First-principles data

With HISS, we obtain for Mo_Ni (q = 0) in MoPtNi4 in F-43m (24-site supercell) a density of electronic states g(E) within roughly 0.4 eV on either side of the Fermi level of 0.504 states/eV per atom. With r²SCAN, we obtain for Fe13In3 in Amm2 a V/N of 13.5 Å³ per atom.